Computed values

1. tungsten semicarbide (P-31m), solute Sn atoms, chemical potentials bounded by the elemental phases or spontaneous vacancy formation, competing compounds not considered: PBEsol on r2SCAN geometries (remark: the same calculation in r2SCAN missed its lab check; this route is in doubt) W-rich equilibrium activation enthalpy of diffusion via V_W, with its most stable site as the zero of energy 4.30 eV, activation energy for W-vacancy-mediated diffusion at equilibrium under C-rich conditions, referenced to the most stable site 4.20 eV
2. tungsten carbide (P-6m2), solute Sc atoms, chemical potentials bounded by the elemental phases or spontaneous vacancy formation, competing compounds not considered: RPBE on r2SCAN geometries (remark: the same calculation in r2SCAN missed its lab check; may not be converged with the cell's size; this route is in doubt) W-rich equilibrium activation enthalpy of diffusion via V_W, with its most stable site as the zero of energy 9.12 eV, activation energy for W-vacancy-mediated diffusion at equilibrium under C-rich conditions, referenced to the most stable site 8.71 eV